r2SCAN+rVV10 gives the reaction InCH3(g) → InCH3* (adsorption of a growth species) on clean AlSb(110) (1.61 nm² cell) (remark: not checked against measurements) an adsorption energy E_ad (more negative means stronger binding) of -1.90 eV. r2SCAN+rVV10 gives one H2S molecule on free-standing monolayer h-BN with a triangular 16-atom hole (ten B and six N) whose 12 rim atoms are replaced by O (the relaxed defect's two sides differ, and one is called the upper) (remark: r2SCAN+rVV10 missed its lab check on the few such cases measured) a ΔE_ads for physisorption on the top side, negative when bound of -0.265 eV. BEEF-vdW on rescaled rev-vdW-DF2 geometries predicts that the atomic F adsorbate on the Ru(10-11) slab (F at its most stable site, 1.5 atoms/nm²) (remark: the same calculation in rev-vdW-DF2 missed its lab check on pure metals) has an E_ads of F vs. HF(g) − ½ H2(g), negative if exothermic of -0.53 eV. r2SCAN+rVV10 predicts that one H2 molecule on free-standing graphene with a 16-atom hole (four rings, fused as in pyrene) whose 10 rim atoms are replaced by O (remark: r2SCAN+rVV10 missed its lab check on the few such cases measured) has an E_ad at the equilibrium physisorption distance (negative means bound) of -0.035 eV and a permeation barrier from the physisorbed state of 0.013 eV.